HISS run on N substituting for O near the a-SiO2/a-InGaZnO4 interface, 0.3 Å into the amorphous SiO2 from interface 1, at a site bonded to 1 In + 1 Si + 1 Zn, Fermi level at the VBM of amorphous InGaZnO4, against N2 molecules and O2 molecules (remark: one site in one model; not checked against measurements) finished: formation energy (charge 0) = 5.03 eV
r²SCAN+rVV10//rev-vdW-DF2 run on SiH2CH3 adsorbed on Si-terminated CoSi2(111) precovered with 2.7 Me-amd per nm², 1.49 nm² cell, Me-amd: N,N'-dimethylacetamidinate (remark: the same calculation in rev-vdW-DF2 missed its lab check on clean surfaces; an adsorbed state may be short-lived; the layer has a lower arrangement that the search missed) finished: formation energy (against CH4(g), SiH4(g) and H2(g)) = -0.67 eV
optB88-vdW//rev-vdW-DF2 run on Hf(CH3)(NH2)Cp2 adsorbed on Hf/N-terminated HfN(100) (remark: the same calculation in rev-vdW-DF2 missed its lab check) finished: formation energy (against Hf(s), CH4(g), NH3(g) and H2(g)) = 7.18 eV
optB88-vdW//rev-vdW-DF2 run on Cu(cyclo[CCH2CH2CHCHCH2CH2CH])(hfac) adsorbed on Al/Cu-terminated θ-CuAl2(101), hfac: hexafluoroacetylacetonate (remark: the same calculation in rev-vdW-DF2 missed its lab check) finished: formation energy (against Cu(s), CH4(g), H2O(g), HF(g) and H2(g)) = 15.21 eV
HISS run on one Cl atom replacing one O atom in a-InGaZnO4, O site, original bond lengths 1.91 Å (Zn) and 2.16, 2.16, 2.29 Å (In), Fermi energy at the CBM, relative to ½Cl2 and ½O2 (remark: a learned potential made the glass; not checked against measurements; one site in one model) finished: formation energy (charge +1) = 2.76 eV
r²SCAN+rVV10//rev-vdW-DF2 run on SiH2CH3 adsorbed on Ni/Si-terminated NiSi(111) precovered with 2.6 Si per nm², 1.16 nm² cell (remark: the same calculation in rev-vdW-DF2 missed its lab check on clean surfaces) finished: formation energy (against CH4(g), SiH4(g) and H2(g)) = -0.53 eV, change in adsorption energy from the clean surface (positive if weaker) = 0.28 eV
r²SCAN run on Si on Al's site near the interface of Al2O3 on Si(001), 3.6 Å into the amorphous Al2O3 from interface 2, the lower (001) face of Si against Al2O3, at a site bonded to 4 O, Fermi level at the VBM of Si, against Si and fcc Al (remark: one site in one model; includes a wider rearrangement of the stack; not checked against measurements) finished: formation energy (charge +1) = -0.24 eV
HSE run on V_O containing one H in a-SnO2, site-averaged, EF at the CBM, relative to ½O2 and ½H2 (remark: a learned potential made the glass; not checked against measurements; some of its traps are shallow in r2SCAN, and may ionise in a larger cell; at some sites another trap is over 1 eV lower) finished: formation energy (charge -1) = 4.23 eV